{"compound": "ScZrAg", "space_group": "Cmcm", "method": "r2SCAN", "remark": "metallic, and in good metals electrons carry most of the heat", "B/G ratio": 3.05, "longitudinal elastic wave velocity (v_l) [km/s]": 4.40, "transverse sound velocity [km/s]": 2.10, "Debye velocity [km/s]": 2.36, "Debye temperature θ_D [K]": 255, "theoretical minimum κ_L [W/(m K)]": 0.63}
{"compound": "BaAuO2", "space_group": "#12", "method": "r2SCAN", "B/G ratio": 3.13, "longitudinal elastic wave velocity (v_l) [km/s]": 3.73, "transverse sound velocity [km/s]": 1.77, "Debye velocity [km/s]": 1.99, "Debye temperature θ_D [K]": 226, "theoretical minimum κ_L [W/(m K)]": 0.59}
{"compound": "Mg2CrTaN4", "space_group": "#10", "method": "r2SCAN", "B/G ratio": 1.30, "longitudinal elastic wave velocity (v_l) [km/s]": 7.85, "transverse sound velocity [km/s]": 4.84, "Debye velocity [km/s]": 5.34, "Debye temperature θ_D [K]": 739, "theoretical minimum κ_L [W/(m K)]": 2.1}
{"compound": "Zn2In2S5", "space_group": "#186", "method": "r2SCAN+rVV10", "B/G ratio": 2.64, "longitudinal elastic wave velocity (v_l) [km/s]": 4.64, "transverse sound velocity [km/s]": 2.33, "Debye velocity [km/s]": 2.61, "Debye temperature θ_D [K]": 278, "theoretical minimum κ_L [W/(m K)]": 0.66}
{"compound": "InGaTeSe", "space_group": "#156", "method": "r2SCAN+rVV10", "B/G ratio": 1.74, "longitudinal elastic wave velocity (v_l) [km/s]": 2.90, "transverse sound velocity [km/s]": 1.65, "Debye velocity [km/s]": 1.84, "Debye temperature θ_D [K]": 176, "theoretical minimum κ_L [W/(m K)]": 0.36}
{"compound": "BaMgRuGa2", "space_group": "#123", "method": "r2SCAN", "remark": "metallic, and in good metals electrons carry most of the heat", "B/G ratio": 1.83, "longitudinal elastic wave velocity (v_l) [km/s]": 4.60, "transverse sound velocity [km/s]": 2.59, "Debye velocity [km/s]": 2.88, "Debye temperature θ_D [K]": 298, "theoretical minimum κ_L [W/(m K)]": 0.66}
{"compound": "CaVSeO6", "space_group": "#163", "method": "r2SCAN", "B/G ratio": 2.20, "longitudinal elastic wave velocity (v_l) [km/s]": 6.82, "transverse sound velocity [km/s]": 3.63, "Debye velocity [km/s]": 4.06, "Debye temperature θ_D [K]": 530, "theoretical minimum κ_L [W/(m K)]": 1.5}
{"compound": "beta-MgPd3", "space_group": "Pm-3m", "method": "r2SCAN", "remark": "metallic, and in good metals electrons carry most of the heat", "B/G ratio": 3.53, "longitudinal elastic wave velocity (v_l) [km/s]": 4.59, "transverse sound velocity [km/s]": 2.08, "Debye velocity [km/s]": 2.34, "Debye temperature θ_D [K]": 282, "theoretical minimum κ_L [W/(m K)]": 0.79}
{"compound": "Sr5Ir2Zn5", "space_group": "#12", "method": "r2SCAN", "remark": "metallic, and in good metals electrons carry most of the heat", "B/G ratio": 1.77, "longitudinal elastic wave velocity (v_l) [km/s]": 3.14, "transverse sound velocity [km/s]": 1.79, "Debye velocity [km/s]": 1.99, "Debye temperature θ_D [K]": 197, "theoretical minimum κ_L [W/(m K)]": 0.41}
{"compound": "EuGa2", "space_group": "#191", "method": "r2SCAN", "remark": "metallic, and in good metals electrons carry most of the heat", "B/G ratio": 1.24, "longitudinal elastic wave velocity (v_l) [km/s]": 3.98, "transverse sound velocity [km/s]": 2.48, "Debye velocity [km/s]": 2.73, "Debye temperature θ_D [K]": 283, "theoretical minimum κ_L [W/(m K)]": 0.60}
{"compound": "Sc3Cu2Zn", "space_group": "#123", "method": "r2SCAN", "remark": "metallic, and in good metals electrons carry most of the heat", "B/G ratio": 1.98, "longitudinal elastic wave velocity (v_l) [km/s]": 5.42, "transverse sound velocity [km/s]": 2.98, "Debye velocity [km/s]": 3.32, "Debye temperature θ_D [K]": 381, "theoretical minimum κ_L [W/(m K)]": 0.94}
{"compound": "Ca3Au2Sb2", "space_group": "#12", "method": "r2SCAN+rVV10", "remark": "metallic, and in good metals electrons carry most of the heat", "B/G ratio": 1.99, "longitudinal elastic wave velocity (v_l) [km/s]": 3.64, "transverse sound velocity [km/s]": 2.00, "Debye velocity [km/s]": 2.22, "Debye temperature θ_D [K]": 223, "theoretical minimum κ_L [W/(m K)]": 0.48}
{"compound": "C8H10FeN4O6S2", "space_group": "#2", "method": "r2SCAN+rVV10", "B/G ratio": 2.33, "longitudinal elastic wave velocity (v_l) [km/s]": 4.99, "transverse sound velocity [km/s]": 2.61, "Debye velocity [km/s]": 2.92, "Debye temperature θ_D [K]": 407, "theoretical minimum κ_L [W/(m K)]": 1.2}
{"compound": "CaAu4Sn", "space_group": "#216", "method": "r2SCAN", "remark": "metallic, and in good metals electrons carry most of the heat", "B/G ratio": 3.57, "longitudinal elastic wave velocity (v_l) [km/s]": 3.30, "transverse sound velocity [km/s]": 1.49, "Debye velocity [km/s]": 1.68, "Debye temperature θ_D [K]": 183, "theoretical minimum κ_L [W/(m K)]": 0.46}
{"compound": "LiGeSe2", "space_group": "#2", "method": "r2SCAN", "B/G ratio": 1.77, "longitudinal elastic wave velocity (v_l) [km/s]": 3.05, "transverse sound velocity [km/s]": 1.73, "Debye velocity [km/s]": 1.93, "Debye temperature θ_D [K]": 199, "theoretical minimum κ_L [W/(m K)]": 0.44}
{"compound": "MnPt5", "space_group": "#12", "method": "r2SCAN", "remark": "metallic, and in good metals electrons carry most of the heat", "B/G ratio": 3.12, "longitudinal elastic wave velocity (v_l) [km/s]": 4.24, "transverse sound velocity [km/s]": 2.01, "Debye velocity [km/s]": 2.26, "Debye temperature θ_D [K]": 272, "theoretical minimum κ_L [W/(m K)]": 0.75}
{"compound": "BaHo2ZnO5", "space_group": "#62", "method": "r2SCAN", "B/G ratio": 2.01, "longitudinal elastic wave velocity (v_l) [km/s]": 5.36, "transverse sound velocity [km/s]": 2.93, "Debye velocity [km/s]": 3.27, "Debye temperature θ_D [K]": 408, "theoretical minimum κ_L [W/(m K)]": 1.1}
{"compound": "MgZr5N6", "space_group": "#12", "method": "r2SCAN", "remark": "metallic, and in good metals electrons carry most of the heat", "B/G ratio": 1.49, "longitudinal elastic wave velocity (v_l) [km/s]": 8.37, "transverse sound velocity [km/s]": 4.98, "Debye velocity [km/s]": 5.52, "Debye temperature θ_D [K]": 721, "theoretical minimum κ_L [W/(m K)]": 2.0}
{"compound": "La2GaAl", "space_group": "#38", "method": "r2SCAN", "remark": "metallic, and in good metals electrons carry most of the heat", "B/G ratio": 2.94, "longitudinal elastic wave velocity (v_l) [km/s]": 3.51, "transverse sound velocity [km/s]": 1.70, "Debye velocity [km/s]": 1.91, "Debye temperature θ_D [K]": 185, "theoretical minimum κ_L [W/(m K)]": 0.41}
{"compound": "Sr2CrTaO6", "space_group": "Fm-3m", "method": "r2SCAN+U", "B/G ratio": 1.58, "longitudinal elastic wave velocity (v_l) [km/s]": 7.03, "transverse sound velocity [km/s]": 4.12, "Debye velocity [km/s]": 4.56, "Debye temperature θ_D [K]": 589, "theoretical minimum κ_L [W/(m K)]": 1.6}
{"compound": "CoVO3", "space_group": "#2", "method": "r2SCAN+U", "B/G ratio": 2.46, "longitudinal elastic wave velocity (v_l) [km/s]": 7.42, "transverse sound velocity [km/s]": 3.81, "Debye velocity [km/s]": 4.27, "Debye temperature θ_D [K]": 588, "theoretical minimum κ_L [W/(m K)]": 1.8}
{"compound": "Ca4AuInN2", "space_group": "Amm2", "method": "r2SCAN", "remark": "metallic, and in good metals electrons carry most of the heat", "B/G ratio": 2.13, "longitudinal elastic wave velocity (v_l) [km/s]": 4.21, "transverse sound velocity [km/s]": 2.26, "Debye velocity [km/s]": 2.53, "Debye temperature θ_D [K]": 273, "theoretical minimum κ_L [W/(m K)]": 0.64}
{"compound": "Ba3Fe2TiO9", "space_group": "#164", "method": "r2SCAN+U", "B/G ratio": 1.86, "longitudinal elastic wave velocity (v_l) [km/s]": 6.24, "transverse sound velocity [km/s]": 3.49, "Debye velocity [km/s]": 3.89, "Debye temperature θ_D [K]": 492, "theoretical minimum κ_L [W/(m K)]": 1.3}
{"compound": "Cs2AsOF5", "space_group": "I4mm", "method": "r2SCAN", "B/G ratio": 2.83, "longitudinal elastic wave velocity (v_l) [km/s]": 2.56, "transverse sound velocity [km/s]": 1.26, "Debye velocity [km/s]": 1.41, "Debye temperature θ_D [K]": 154, "theoretical minimum κ_L [W/(m K)]": 0.38}
{"compound": "CoAs2", "space_group": "Pnnm", "method": "r2SCAN", "remark": "metallic, and in good metals electrons carry most of the heat", "B/G ratio": 1.39, "longitudinal elastic wave velocity (v_l) [km/s]": 6.04, "transverse sound velocity [km/s]": 3.66, "Debye velocity [km/s]": 4.04, "Debye temperature θ_D [K]": 484, "theoretical minimum κ_L [W/(m K)]": 1.2}
{"compound": "delta-LiAlO2", "expt.": "LiAlO2 (phase not stated): Debye temperature 676 K (calorimetric, low-temperature heat capacity)", "method": "r2SCAN", "B/G ratio": 1.20, "longitudinal elastic wave velocity (v_l) [km/s]": 10.1, "transverse sound velocity [km/s]": 6.35, "Debye velocity [km/s]": 7.00, "Debye temperature θ_D [K]": 1052, "theoretical minimum κ_L [W/(m K)]": 3.2}
{"compound": "RuBi4", "space_group": "#125", "method": "r2SCAN+rVV10", "remark": "metallic, and in good metals electrons carry most of the heat", "B/G ratio": 2.69, "longitudinal elastic wave velocity (v_l) [km/s]": 2.98, "transverse sound velocity [km/s]": 1.49, "Debye velocity [km/s]": 1.67, "Debye temperature θ_D [K]": 166, "theoretical minimum κ_L [W/(m K)]": 0.37}
{"compound": "SrAg2BSe4", "space_group": "I222", "method": "r2SCAN", "remark": "metallic, and in good metals electrons carry most of the heat", "B/G ratio": 2.48, "longitudinal elastic wave velocity (v_l) [km/s]": 3.84, "transverse sound velocity [km/s]": 1.96, "Debye velocity [km/s]": 2.20, "Debye temperature θ_D [K]": 232, "theoretical minimum κ_L [W/(m K)]": 0.54}
{"compound": "RhPtSn2", "space_group": "#26", "method": "r2SCAN", "remark": "metallic, and in good metals electrons carry most of the heat", "B/G ratio": 2.53, "longitudinal elastic wave velocity (v_l) [km/s]": 3.95, "transverse sound velocity [km/s]": 2.01, "Debye velocity [km/s]": 2.25, "Debye temperature θ_D [K]": 250, "theoretical minimum κ_L [W/(m K)]": 0.62}
{"compound": "Sc2NiPdGa4", "space_group": "#38", "method": "r2SCAN", "remark": "metallic, and in good metals electrons carry most of the heat", "B/G ratio": 1.95, "longitudinal elastic wave velocity (v_l) [km/s]": 5.38, "transverse sound velocity [km/s]": 2.97, "Debye velocity [km/s]": 3.31, "Debye temperature θ_D [K]": 391, "theoretical minimum κ_L [W/(m K)]": 0.99}
{"compound": "SrCa2Si3O9", "space_group": "P-1", "method": "r2SCAN", "B/G ratio": 1.75, "longitudinal elastic wave velocity (v_l) [km/s]": 6.57, "transverse sound velocity [km/s]": 3.75, "Debye velocity [km/s]": 4.16, "Debye temperature θ_D [K]": 530, "theoretical minimum κ_L [W/(m K)]": 1.4}
{"compound": "SrPdPtO6", "space_group": "#149", "method": "r2SCAN", "B/G ratio": 2.55, "longitudinal elastic wave velocity (v_l) [km/s]": 4.87, "transverse sound velocity [km/s]": 2.47, "Debye velocity [km/s]": 2.77, "Debye temperature θ_D [K]": 342, "theoretical minimum κ_L [W/(m K)]": 0.94}